r2SCAN, for one domain at 0 K gives Ba₂MoO₅ (space group P2₁2₁2₁) a magnitude of d_33 along [001] of 0.0 pC/N.
r2SCAN, for one domain at 0 K gives Sc₂O₃ (space group Pna2₁) a magnitude of d_33 along [001] of 22.3 pC/N.
r2SCAN, for one domain at 0 K gives ScAlN₂ (space group Pna2₁) a magnitude of d_33 along [001] of 48.3 pC/N.
r2SCAN, for one domain at 0 K predicts that AcAlN₂ (space group P2₁2₁2₁) has a magnitude of d_33 along [001] of 0.0 pC/N.
r2SCAN, for one domain at 0 K gives SiO₂ (space group I4̄3m) a magnitude of d_33 along [001] of 0.0 pC/N.
r2SCAN, for one domain at 0 K gives TaO(AsO4) (space group Cmc21) a magnitude of d_33 along [001] of 2.1 pC/N.